First-principles data

Formula	Symmetry	Theory	Calculated band gap [eV]
Zr3O	C2/m	r²SCAN	0.0
tetragonal ordered W₀.₈Mo₀.₂	I4/m, No. 87	r²SCAN	0.0